Simulation summary

| Compound | Space group | System | Functional | Result |
|---|---|---|---|---|
| monoclinic SnCdCu2Se2S2 | No. 5 | at 300 K | r²SCAN | lattice thermal conductivity (a) 4.2 W/(m K); lattice thermal conductivity (b) 4.3 W/(m K); lattice thermal conductivity (c) 4.6 W/(m K) |
| monoclinic LuYO4 | No. 8 | - | r²SCAN | electronic permittivity 3.92; ionic permittivity 7.05; refractive index 1.98; birefringence 0.153; reflectance below the gap 0.108; electronic polarisability 8.83 Å³ per formula unit |
| monoclinic BiSiF7 | No. 4 | - | r²SCAN | static permittivity 11 |
| monoclinic PuCs2O2Cl4 | No. 12 | - | r2SCAN+rVV10 and HSE06 | electronic permittivity 2.80; ionic permittivity 2.45; refractive index 1.67; birefringence 0.100; reflectance below the gap 0.063; electronic polarisability 22.7 Å³ per formula unit |